rutile GeO2 in P42/mnm, Al on Ge's site next to Al on Ge's site, in its lowest form at each charge; HSEsol (remark: not checked against measurements); (0/-1) charge transition level above the VBM 0.15 eV; pressure dependence of the (0/-1) level above EV, d(ET − EV)/dP -5 meV/GPa; d(EC − ET)/dp, 0/-1 level 57 meV/GPa
single Ir adatom on Au(111) with both in-plane lattice constants reduced by 1.5%; transition-state theory on RPBE with r2SCAN+rVV10's prefactor (remark: not checked against measurements; functionals disagree on its spin); adatom hop rate per path along the easy diffusion direction at 25 °C 4.6e+10 s⁻¹; adatom hop rate per path along the easy diffusion direction at 100 °C 9.9e+10 s⁻¹
Zr-site-substituted SrZrO3 in the perovskite structure (6 Hf per 8 f.u.), one special quasirandom structure relaxed to zero stress, space group P21/m, pseudocubic a ≤ b ≤ c; DFT-LDA (remark: the same calculation in PBEsol on the r2SCAN+rVV10 structure missed its lab check); ε∞ along a 4.49; bb component of the electronic dielectric tensor 4.53; ε∞ along c 4.52
gaseous AsH2(NiPr2)⁺, doublet, cation of: (diisopropylamino)arsine; ωB97X-D3(BJ) (remark: the ion is at best metastable); zero-point energy correction 5.792 eV
titanium monocarbide in Fm-3m, Sn impurity, element-rich limits at μi = μi(pure element) or where a vacancy formation energy reaches zero, other compounds neglected; optB86b-vdW on r2SCAN geometries (remark: not checked against measurements); Ti-rich equilibrium activation enthalpy of interstitial diffusion, with its most stable site as the zero of energy 8.53 eV; C-rich equilibrium activation enthalpy of interstitial diffusion, with its most stable site as the zero of energy 9.40 eV
the reaction Si3H8* → SiH3SiH2* + SiH3* on Ni-terminated δ-Ni2Si(100) (axes b < a < c) precovered with 2.9 PF3 per nm², 1.05 nm² cell; rev-vdW-DF2 (remark: this method missed its lab check on clean surfaces' barriers; the layer rearranges into a higher form than its reference, and a lower one may exist; the barrier may be too low, as DFT didn't follow the whole path); reverse barrier height, Eb,rev, from products at infinite separation on the surface 1.51 eV; apparent activation barrier, referenced to the gas-phase reactant -2.71 eV
bare (10-10) face of GaN, Si atom (in Cl4Si2; bonded to 2 Cl and Si, and to N of the surface; one of 2 alike) of reacted Si2Cl6 (split into Cl4Si2 (on Ga and N) and 2 × Cl (on Ga)), 1.01 nm⁻² coverage; PBEsol ΔSCF on r2SCAN+rVV10 geometries (remark: not checked against measurements; other products may be lower); BE(Si 2p3/2) − BE(Si 2p3/2, Si bonded to 3 Cl and Si in Si2Cl6 gas) -1.66 eV
elementary step *Al(C2H5) + *H → *Al + *C2H6 on the Al-terminated (10-11) surface of Ni2Al3; harmonic transition-state theory on optB88-vdW//rev-vdW-DF2 (remark: the same calculation in rev-vdW-DF2 missed its lab check on barriers); base-10 logarithm of the per-site forward rate constant in s⁻¹ at 200 °C and unit coverages -5.8; base-10 logarithm of the per-site forward rate constant in s⁻¹ at 300 °C and unit coverages -2.5; base-10 logarithm of the per-site forward rate constant in s⁻¹ at 400 °C and unit coverages -0.2; log₁₀(k_−1/s⁻¹), reverse step, per site with θ = 1 for each reacting adsorbate, T = 300 °C -1.2